Formula	Symmetry	Theory	Remark	Formation energy from the elements [eV/atom]
B19 TiPd	-	hybrid DFT (HSE06)	-	-0.60
KBa2ReO6	Fm-3m, #225	SCAN	-	-2.42
TaNbW2BC	P1, #1	vdW-DF-cx	doubtful: it includes the strain energy of another functional's geometry	-0.34
Sr2AuAs	R-3m, #166	DFT (LDA)	doubtful: it includes the strain energy of another functional's geometry	-0.85
Mg2NbPd3	P4/mmm, #123	DFT-PBEsol	-	-0.56
Li4Pd4Ge	I4/mmm, #139	DFT (r2SCAN)	-	-0.47
Ta4CuGa	I422, #97	DFT (LDA)	doubtful: it includes the strain energy of another functional's geometry	-0.08
Cu2ZnGa2Se5	Cm, #8	DFT-PBEsol	-	-0.49
Cd2Sn2S3Se	Cm	N12	-	-0.40
CaZnN	P42/mmc	DFT-PBEsol	-	-0.44
Tl3SCl	C2/m, #12	r²SCAN+rVV10	-	-0.70
CsOsF6	R-3m, #166	r²SCAN+rVV10	-	-2.44